{"compound": "RuCo2NiSi8", "space_group": "R3m", "method": "MACE-MPA-0 (machine-learned potential)", "incompressibility [GPa]": 172}
{"compound": "CoPd2Si6", "space_group": "I4/mmm", "method": "PBE", "incompressibility [GPa]": 135}